Simulation summary

Compound, Symmetry, Case, Theory, Remark, Result
Ti3O, #163, "neutral missing oxygen atom, 2a site (0, 0, 0.25), O-rich conditions", r2SCAN meta-GGA, -, unrelaxed formation energy 6.06 eV; change of net moment 0.0 μB
BaSn(PO4)2, C2/m, interstitial O, HSE06 hybrid DFT, further charges may be stable, transition level above valence band (+1/0) 2.18 eV; transition level below conduction band (+1/0) 3.76 eV; transition level above valence band (0/-2) 3.31 eV; transition level below conduction band (0/-2) 2.63 eV
IrSc2O6, #136, "(1 1 0)-oriented surface, O-terminated, with 2 O beneath", r2SCAN meta-GGA, -, surface energy 0.99 J/m²
HgNaPO4, #63, "(1 0 0)-oriented surface, O-terminated, with NaHgPO2 beneath", r2SCAN meta-GGA, -, outer atoms move out from slab middle (O) -0.07 Å